H in an interstitial position complexed with Al-site Si in θ-alumina (charge 0, C1 symmetry, local vibrational mode: the 3rd highest of 3, a bend or wag of H across its bonds to Si and Al) was studied in DFT (r2SCAN), where its kinetic energy distribution (KED) fraction for the H atom in the defect equals 0.94 and its normalized kinetic energy distribution (KED) weight in the mode for a neighboring O atom 1.70 Å away from the defect's Si equals 0.03. Within rev-vdW-DF2//r²SCAN+rVV10, the reaction H(g) + SiH2Cl* → SiH2* + HCl(g) (abstraction by a radical) at a surface C atom at a step's edge on 4H-polytype SiC, (0001) surface with bilayer steps, remaining dangling bonds terminated by H (H on an adjacent C, 2.62 nm² surface cell) (remark: r2SCAN+rVV10 missed its lab check on barriers) is found to have an activation barrier relative to the adsorbed state of 0.41 eV, a saddle-point energy relative to the separated reactants of 0.23 eV, a reverse barrier from the adsorbed products of 0.46 eV and an overall reaction barrier, maximum energy rise from any state to a subsequent state, including product desorption of 0.41 eV. the reaction Ni(iPr-dad)* → Ni(CH3CH(CH3)NCHCHNC(CH3)CH3)* + H* on Al-terminated Ni2Al3(10-11) (iPr-dad: 1,4-diisopropyl-1,4-diazabutadiene) was studied in RPBE//rev-vdW-DF2, where its E_TS − E_IS, with the adsorbed reactant as initial state equals 0.93 eV. Within rev-vdW-DF2 on r²SCAN+rVV10 geometries, the reaction Si-O + NH3 → Si-NH2 + H-O of one molecule with one Si-O bond in borosilicate glass with four B to 15 Si (modelled as Si30B8O72) (lowest found in a search over such bonds) (remark: barely checked against measurements; the glass is a bond-switching model; probably about 0.2 eV too low, to judge by coupled cluster on molecules) is found to have a ΔE‡ (relative to the separated gas molecule and glass) of 0.35 eV. Within r²SCAN+rVV10//rev-vdW-DF2, solid C9H18N3O6Sb (SMILES CN(C)C(=O)[O][Sb]([O]C(=O)N(C)C)[O]C(=O)N(C)C) (molecular crystal, space group P21/c, 4 formula units per primitive cell) (remark: the same calculation in rev-vdW-DF2 missed its lab check on differences between like compounds) is found to have a heat of sublimation at 298 K of 152.1 kJ/mol. An O atom (bonded to 1 In and 2 Ga; 2.51 Å from the defect) at interstitial H (charge -1; as H on metal; nearest metals Ga at 1.8 Å, In at 2.1 Å, In at 2.4 Å, In at 3.3 Å and Ga at 3.5 Å) in amorphous In-Ga oxide (In:Ga = 1:2) was studied in HSE06 on r²SCAN geometries (remark: such values missed their lab check; a learned potential made the glass; usually not the lowest form at this charge; includes a lasting rearrangement of the glass), where its ¹⁷O quadrupolar coupling constant C_Q equals 5.69 MHz. the gas-phase ligand exchange Ir(acac)3 + BH3 → IrH(acac)2 + BH2OC(CH3)(CHC(CH3)(O)) (acac: acetylacetonate) was studied in PBE0-D3(BJ)//ωB97X-D3(BJ) (remark: not checked against measurements), where its TS enthalpy at 298 K relative to separated reactants (singlet pathway, step 1 of 2) equals 14.9 kJ/mol. Within HSE06-D3(BJ)//r²SCAN+rVV10, the ligand transfer F* + SiHCl(CH3)2 → Cl* + SiHF(CH3)2, which hands Cl to a top Sn atom (originally bonded to 5 O and 1 F) on fluorinated rutile SnO2(110), with 9.3 F per nm² (1.29 nm² cell) (remark: r2SCAN+rVV10 missed its lab check on barriers; a lower path may exist; sensitive to the slab's thickness) is found to have an activation barrier relative to the adsorbed state of 1.17 eV, a transition-state energy vs. reactants at infinite separation of 0.65 eV, a reverse barrier from the adsorbed products of 1.87 eV and an overall activation energy with desorption included, taken as the largest climb from any state to a later one of 1.17 eV. a threefold-coordinated Si with two O and one Si neighbours and an unpaired dangling bond, near the SiO₂/Si(110) interface (1.4 Å into the amorphous SiO2 from interface 1, total charge 0, reaction: Si• + H2 → Si-H + H) was studied in LC-ωPBE (remark: one path at one site in one model; the same calculation in HSE06 missed its lab check), where its reaction energy ΔE_r with non-interacting reactants and non-interacting products equals 0.62 eV. Within DFT (r2SCAN), a Ga atom (bonded to 4 O; to 6 O without the defect; 3.90 Å from the defect) at interstitial H (charge -1; as a hydroxyl; nearest metals Ga at 2.4 Å, Ga at 2.6 Å, Ga at 2.6 Å, Ga at 2.7 Å and Ga at 2.8 Å) in am-Ga₂O₃ (remark: such values missed their lab check; a learned potential made the glass; metals trap two of the electrons; includes a lasting rearrangement of the glass) is found to have a ⁷¹Ga quadrupolar coupling constant C_Q of 28.1 MHz and a η_Q of 0.14. the vapor-phase conversion of RhCl(PF₃) into RhH(GeH₃)Cl(PF₃) via GeH₄ oxidative addition was studied in ωB97X-D3(BJ), where its Rh Hirshfeld charge (product) equals 0.20 e. The band of the O-H stretch of hydrogen-bonded OH bonded to Ga and In (one mode per cell) at the reacting site before the step O-AlCl2* + H2O → O-AlCl(OH)* + HCl (earlier: AlCl3 monomer binds at O-H and loses Cl as HCl) on amorphous InGaZnO4 with 6.9 OH per nm² (1.2 nm² cell) was studied in DFT-PBEsol (remark: such values missed their lab check in r2SCAN+rVV10; one small patch, and a learned potential made the glass), where its harm. freq. equals 3121 1/cm.